Computed values

compound, space group, method, result
Rb(O2)2, "Cmce, no. 64", r²SCAN, EFG V_zz (Rb) 3.51 ×10²¹ V/m²; η_Q(Rb) 0.06; absolute value of eQV_zz/h at the rubidium nucleus 11.3 MHz; highest NQR transition frequency for Rb 5.67 MHz; EFG V_zz (O) 18.9 ×10²¹ V/m²; η_Q(O) 0.70
AgSc2InTe4, Cmcm, r2SCAN+rVV10, DOS(E_F) (with SOC) 0.03 per eV per atom
KPuTiO5, "C2/c, no. 15", r²SCAN, Pu magnetic moment 2.70 μB
SrRh4Sb12, Im-3, r²SCAN, plasma frequency 1.86 eV; rms band velocity at the Fermi level 2.49 ×10⁵ m/s; ρ_0λ product 39.4 ×10⁻¹⁶ Ω m²
Sc4Ir3Pd, "P4/mmm, no. 123", r²SCAN, 400–700 nm absorption cross section per volume of a sphere in water in the small-particle limit 23 μm²/μm³; 700–1350 nm absorption cross section per volume of a sphere in water in the small-particle limit 4.1 μm²/μm³
V4Co5As5, I-4, HSE06, computed smallest valence-to-conduction band separation at the same k-point 1.86 eV; computed band-gap energy (incl. SOC) 1.65 eV
Rh3In2Sn2, "R-3m, no. 166", r²SCAN, shear modulus of elasticity 51.7 GPa; tensile modulus 138 GPa; transverse contraction ratio 0.33; volumetric mass density 9.99 g/cc; bulk modulus 135 GPa; universal elastic anisotropy (A_U) 0.21
TlAg2MnS4, I-42m, r²SCAN, Tl magnetic moment -0.05 μB; Ag magnetic moment -0.06 μB; Mn magnetic moment 2.48 μB; S magnetic moment -0.11 μB
V2FeCoIr2Al2, P-4m2, r²SCAN, elastic modulus c11 377 GPa; elastic modulus c12 93.5 GPa; elastic modulus c13 171 GPa; elastic modulus c33 283 GPa; elastic modulus c44 139 GPa; elastic modulus c66 62.3 GPa
Sb4O5Br2, "P21/c, no. 14", r²SCAN, hole effective mass along the b axis 0.59 m0; hole eff. mass (6° from a) 0.64 m0; hole effective mass at 6° from the c* axis 0.95 m0
La2Co9Al, "Cmmm, no. 65", r²SCAN, μ_0M 0.87 T; spin polarization ratio at the Fermi level -46 %
SrCaY2S4, P2/m, r²SCAN, interband ε_2 at 0.5 eV 0.91; interband ε_2 at 0.75 eV 0.58; interband ε_2 at 1 eV 8.1; interband ε_2 at 1.25 eV 4.1; interband ε_2 at 1.5 eV 2.0; interband ε_2 at 2 eV 0.95
RbZn2P3O10, "C2/c, no. 15", HSE06, computed smallest valence-to-conduction band separation at the same k-point 6.35 eV; computed band-gap energy (incl. SOC) 6.31 eV
Cs2NiCrS4, "Fddd, no. 70", r2SCAN+rVV10, N_V (300 K) 2.4e+20 cm^-3; ΔE to next VB (same spin) 0.00 eV; absolute energy difference between the majority- and minority-spin VBMs 0.14 eV
Sc4Co3Ni, "P4/mmm, no. 123", r²SCAN, "plasma frequency 4.55 eV; rms band velocity at the Fermi level 5.92 ×10⁵ m/s; ρ_0λ product 14.7 ×10⁻¹⁶ Ω m²; ω_p,min 4.51 eV; largest principal plasma frequency 4.57 eV; ρ × λ (best axis) 14.6 ×10⁻¹⁶ Ω m²"
Tl2InVF6, "P-1, no. 2", r2SCAN+U, V magnetic moment 1.53 μB
LaAl3O6, C2/c, HSE06, computed E_gap 5.7 eV
La5Al2Te2, "Cmce, no. 64", r2SCAN+rVV10, density of states at the Fermi level 0.67 per eV per atom
LiRhP2O7, P21, r²SCAN, electron density-of-states effective mass 2.6 m0; effective density of states in the conduction band at 300 K 1e+20 cm^-3; energy difference between the first and second conduction bands 0.30 eV; hole effective mass m_h* 9.2 m0; density-of-states mass m_d* for holes 11 m0; N_V (300 K) 8.7e+20 cm^-3
AgCo5S8, "F-43m, no. 216", r²SCAN, mean atomic volume 16 Å³/atom
YHfPt2, P21/m, r²SCAN, "width of the hyperbolic region 0.00 eV; mean ε2 over 800–2500 nm (interband only, no Drude term) 36"
MgPtAu4, C2/c, r²SCAN, EFG V_zz (Mg) -0.67 ×10²¹ V/m²; η_Q(Mg) 0.03; absolute value of eQV_zz/h at the magnesium nucleus 3.23 MHz; highest NQR transition frequency for Mg 0.968 MHz
Ti3Pd4Zn2, "C2/m, no. 12", r²SCAN, Ti 3d contribution to N(E_F) in states per eV per Ti atom 0.96; Pd 4d contribution to N(E_F) in states per eV per Pd atom 0.14; Zn 3d contribution to N(E_F) in states per eV per Zn atom 0.009
K3Np2O7, "P-1, no. 2", r2SCAN+U, magnetic moment 0.0 μB per atom